* isolated B⁰–Co⁰ atom pair, lowest state found, V(r)/(Z_1Z_2e²/4πε_0r): scalar-relativistic r2SCAN (remark: not checked against measurements; r2SCAN's free Co atom has a configuration that isn't the lowest in CCSD(T)) V(r)/[Z₁Z₂e²/(4πε₀r)] at a separation of 0.6 Å 0.0490, V(r)/[Z₁Z₂e²/(4πε₀r)] at a separation of 0.7 Å 0.0307, V(r)/[Z₁Z₂e²/(4πε₀r)] at a separation of 0.8 Å 0.0189, V(r)/[Z₁Z₂e²/(4πε₀r)] at a separation of 0.9 Å 0.0114, V(r)/[Z₁Z₂e²/(4πε₀r)] at a separation of 1 Å 0.00658, V(r)/[Z₁Z₂e²/(4πε₀r)] at a separation of 1.1 Å 0.00339
* V_Si at the Hf/Si-terminated C49 HfSi₂(001) surface, ideal bulk-truncated surface: r2SCAN + transition-state theory with r2SCAN vibrations (remark: this method missed its lab check on pure metals' adatoms; this ideal face wouldn't be stable in equilibrium) log10 of the defect diffusion coefficient along [100] in cm²/s at 300 °C -11.0, decimal logarithm of the thickness-weighted surface mass diffusivity δD in cm³/s at 100 °C, [100] direction, in the stoichiometric crystal -37.2, decimal logarithm of the thickness-weighted surface mass diffusivity δD in cm³/s at 300 °C, [100] direction, in the stoichiometric crystal -27.7, decimal logarithm of the thickness-weighted surface mass diffusivity δD in cm³/s at 400 °C, [100] direction, in the stoichiometric crystal -25.0
* rearranged form of amorphous SiO2 with F, one impact of a neutral 25 eV H atom, incident along the normal, aimed at a point 0.1 Å from the highest Si atom, on a line that passes 0.89 Å from F 0.8 Å above the top and 0.10 Å from Si 0.4 Å below the top, slab at 0 K, depths below the host's highest atom, negative above it: r2SCAN molecular dynamics (remark: one trajectory, not a mean; a learned potential made the glass) projectile depth d(t = 5.6 fs) -0.27 angstrom, projectile depth d(t = 6.4 fs) -0.35 angstrom, projectile depth d(t = 7.4 fs) -0.64 angstrom, projectile depth d(t = 8.4 fs) -0.94 angstrom, projectile depth d(t = 9.3 fs) -1.23 angstrom, projectile depth d(t = 10.3 fs) -1.53 angstrom
* the reaction SiClOCH(CH2N(CH3)2)(CH3)* → SiOCH(CH2N(CH3)2)(CH3)* + Cl* on Ni-terminated δ-Ni2Si(100) (axes b < a < c): r2SCAN+rVV10//rev-vdW-DF2 (remark: not checked against measurements) reaction energy with each species adsorbed separately -0.20 eV
* interstitial F in a-InGaZnO₄ at a reduced density of 5.53 g/cm³, Fermi energy at EC, chemical potential set by ½F₂: r²SCAN (remark: a learned potential made the glass; not checked against measurements) formation energy spread (1σ) over sites at charge -1 0.25 eV
* BuPO3H2 adsorbed on bare α-MoO3(010), coverage 0.77 per nm², intact: r2SCAN+rVV10 Bader net charge on the adsorbed molecule or its fragments 0.15 e, change in vacuum level on adsorption -0.84 eV
* gaseous CoOI2⁺, quintet, rearranged, cation of: diiodooxocobalt: ωB97X-D3(BJ) zero-point energy 0.116 eV
* reaction Sc(CH3NCH2)(N(CH3)2)* → Sc(N(CH3)2)* + CH3NCH2* on Al/Sc-terminated Al3Sc(111): r2SCAN+rVV10//rev-vdW-DF2 (remark: the same calculation in rev-vdW-DF2 missed its lab check) ETS − EIS, with the adsorbed reactant as initial state 1.10 eV
* B2 nickel monoaluminide: r2SCAN+SOC (remark: not checked against measurements) Sharvin conductance per unit area through the (001) plane 0.983 ×10¹⁵ S/m², Sharvin conductance per unit area through the (110) plane 1.03 ×10¹⁵ S/m², Sharvin conductance per unit area through the (111) plane 1.08 ×10¹⁵ S/m², average Sharvin conductance per unit area over all plane orientations 1.03 ×10¹⁵ S/m²
* I⁺ elimination from PbI₄⁺ in vacuum to yield PbI₃: ωB97M-V//ωB97X-D3(BJ) (remark: not checked against measurements) dissociation energy at 0 K 2.76 eV
* Ir_n cluster (n = 4) adsorbed on a 1T-phase PtSe₂ monolayer, most stable structure located, not reacted with the substrate: rev-vdW-DF2 (remark: the same calculation in r2SCAN+rVV10 missed its lab check; a much lower form may have been missed; rests on an intact structure that is metastable against reacting with the surface) binding energy per atom relative to isolated adatoms (positive = bound) 1.61 eV, energy required to detach a single atom from the cluster onto the bare surface as an isolated adatom 2.84 eV, formation energy per metal atom (reference: bulk metal) 2.78 eV, average binding energy per atom of the supported cluster, free-atom reference (positive = bound) 4.93 eV
* atomic O adsorbed on Si0.5Ge0.5(100)-(2×1), with one Cl on each dimer atom, coverage 0.82 per nm²: rev-vdW-DF2//r2SCAN+rVV10 (remark: not checked against measurements; one random arrangement of the alloy; a bond of the surface opens) adsorption energy E_ads (negative = exothermic) -6.59 eV, adsorption energy per half O₂ molecule consumed, free O₂ as reference -3.51 eV
* Zr-alloyed anatase TiO₂ with 4 Zr on the Ti sublattice per 8 formula units, one SQS supercell relaxed to zero stress, P21 symmetry: r2SCAN+rVV10 (remark: not checked against measurements) Ti effective coordination number 5.8, Δr_max(Ti) from the ideal site 0.12 angstrom, Δr_max(O) from the ideal site 0.22 angstrom
* tantalum(IV) carbide (TaC) (#225), randomly distributed substitutional N on C sites, concentration 24% on the carbon sublattice, 12.0 per 100 sites overall: r2SCAN on PBEsol geometries approximate relative contribution of tantalum to the PDOS at EF 85 %, approximate relative contribution of carbon to the PDOS at EF 11 %, approximate relative contribution of nitrogen to the PDOS at EF 4 %
* monoclinic (P21/c) ZrO2 with Se on 6.25% of the anion sites, supercell of Zr₃₂O₆₀Se₄, σij = 0 for all components: GGA-PBEsol (remark: not checked against measurements) shortest pseudocubic lattice parameter 5.222 angstrom, median of the three pseudocubic lattice parameters 5.258 angstrom, length of the longest pseudocubic cell edge 5.297 angstrom
* gaseous NiCl2(cod), name: dichloro(1,5-cyclooctadiene)nickel: ωB97M-V//ωB97X-D3(BJ) (remark: spin-contaminated) ΔE_relax (cation, neutral geometry → rearranged cation geometry) -0.86 eV